Simulation summary

[HSE06] LiC2HO2 [P-1], -1.5% uniaxial deformation along [100]: computed direct gap E_g,dir = 4.638 eV
[N12] InGaAlSb3 [P3m1]: formation energy = -0.05 eV per atom